First-principles data

V6CrOs3Ru2 (Immm) / vdW-DF3-opt2 / calculated band gap 0.0 eV
orthorhombic TaMoB (tantalum molybdenum boride) (Cmcm) / PBEsol / density of states within about 0.2 eV of the Fermi level 0.362 states/eV per atom / shear modulus (Hill average) 173.2 GPa / Young's modulus (Hill average) 433.2 GPa / Poisson's ratio (Hill average) 0.251 / longitudinal speed of sound in a polycrystal 6.410 km/s / transverse speed of sound in a polycrystal 3.697 km/s